Calculations on MoTiGe2Si2 (space group C2) with PET-OMAD-S (machine-learned potential) yield a lowest q = 0 optical phonon frequency ν_opt (minus sign if imaginary) of 137.7 cm-1. With PBE+D3(BJ), we obtain for VW3S7Se (space group P3m1) a density ρ of 7.183 g/cm³, a nearest-neighbor distance averaged over all atoms of 2.402 Å, an a-axis lattice constant of 3.167 Å, a c of 24.11 Å and an avg. NN distance at the V site (6 neighbors) of 2.348 Å.